Calculated properties

Crystal & Space group & Case & Functional & Result \\
\hline
AuInTe2 & Pbcn & neutral In vacancy, 32-atom cell & rev-vdW-DF2 & calculated electronic gap between occupied and empty levels 0.000 eV \\
intermetallic MoNi3 & P6_3/mmc & - & LDA & DOS within ~0.4 eV of E_F 1.088 states/eV per atom \\